formula	symmetry	case	method	bulk modulus [GPa]	expt.
beta-HgS	F-43m	at 2 GPa	PBEsol	70	HgS (α (cinnabar), P3121) at ambient pressure: bulk modulus 19.4 GPa (298 K)